Simulation summary

PBEsol on r2SCAN geometries predicts that Y on Hf's site (2.9 Å into the orthorhombic Hf0.5Zr0.5O2 from the electrode's outer plane that the polarization points towards; nearest its centre are Y at 0.0 Å, O at 2.2 Å and O at 2.2 Å) in a stack of TiN(111)/Hf<sub>0.5</sub>Zr<sub>0.5</sub>O<sub>2</sub> (orthorhombic)/TiN(111) + 5.6 O/nm² (remark: atoms' shifts narrowly missed their lab check; one small model of the interface; the oxide has a head-to-head domain wall) has a change in Zr 3d binding energy on introducing the defect (initial-state model, single-atom value, 3rd highest among 3 kinds of site 3.3 Å from the defect centre) of -0.23 eV, an initial-state contribution to the defect-induced Zr 3d binding-energy shift ΔE<sub>B</sub> of an individual atom 3.3 Å from the defect center (algebraically 2nd highest of 3 distinct shifts at that distance) of -0.16 eV, a defect-induced initial-state Zr 3d binding-energy shift for one atom 3.3 Å from the defect center (highest value among 3 site types at that distance) of -0.10 eV, a defect-induced initial-state Hf 4f CLS of a single atom at 3.4 Å from the centre of the defect of -0.06 eV, a defect-induced initial-state Zr 3d CLS of a single atom at 3.5 Å from the centre of the defect of -0.16 eV and a defect-induced initial-state O 1s binding-energy shift averaged over 2 atoms 3.6 Å from the defect center of -0.09 eV.